DFT-PBEsol predicts that ordered Ba$_{0.5}$Ca$_{0.5}$Sb$_2$ [No. 6] (+1.6% biaxial strain parallel to (001), zero out-of-plane strain) has a strain energy E$_s$ of 4.165 meV/atom and a half-trace of the in-plane stress tensor (compression negative) of 1.302 GPa. DFT-PBEsol gives CdZnO2 [Cm] (-2% biaxial strain in the (001) plane) a strain energy E$_s$ of 3.830 meV/atom and a half-trace of the in-plane stress tensor (compression negative) of -2.346 GPa. MACE-MPA-0 (machine-learned potential) predicts that CuIn$_2$Al$_3$O$_8$ [No. 8] (-1.5% (001) biaxial strain) has a strain energy E$_s$ of 3.644 meV/atom and a half-trace of the in-plane stress tensor (compression negative) of -3.434 GPa. MACE-MPA-0 (machine-learned potential) gives tetragonal BaTiO3 [P4mm] (-1% uniaxial strain along [100]) a strain energy E$_s$ of 0.762 meV/atom and a tension-positive uniaxial stress of -1.802 GPa. DFT-PBE gives SnGeSi$_{10}$ [No. 8] (-2.4% (010) biaxial strain) a strain energy E$_s$ of 15.07 meV/atom and a half-trace of the in-plane stress tensor (compression negative) of -4.612 GPa. DFT-PBE gives ordered Ba$_{0.5}$Sr$_{0.5}$O [No. 166] (-4.5% biaxial strain parallel to (0001), zero out-of-plane strain) a strain energy E$_s$ of 50.06 meV/atom and a half-trace of the in-plane stress tensor (compression negative) of -9.726 GPa. DFT (LDA) predicts that h-BN [P63/mmc] (+3% biaxial strain in the (0001) plane) has a strain energy E$_s$ of 51.42 meV/atom and a half-trace of the in-plane stress tensor (compression negative) of 29.45 GPa. GFN1-xTB (tight binding) predicts that Ga$_4$Al$_2$P$_5$As [No. 25] (-1.5% strain along the [010] axis, no transverse cell relaxation) has a strain energy E$_s$ of 1.950 meV/atom and a tension-positive uniaxial stress of -1.899 GPa.